Calculated properties

formula, case, functional, remark, result
interstitial N in a stack of amorphous SiO2 between TaN(001) electrodes with 4.0 more O per nm², "2.0 Å from the electrode's outer plane at interface 1, 8.0×10¹³ per cm²", PBEsol, one site in one model; includes a wider rearrangement of the stack; its own relaxation would lower it; not checked against measurements, "defect formation energy for electrons exchanged with the electrode Fermi level, with respect to N2 molecules -0.25 eV"
an isolated pair of neutral Si and Ru atoms, "lowest electronic state found, head-on collision, by centre-of-mass energy", scalar-relativistic CCSD(T), not checked against measurements, distance of closest approach at 1 eV 1.616 Å; distance of closest approach at 3 eV 1.556 Å; distance of closest approach at 10 eV 1.419 Å; distance of closest approach at 30 eV 1.230 Å; distance of closest approach at 100 eV 0.995 Å; distance of closest approach at 300 eV 0.762 Å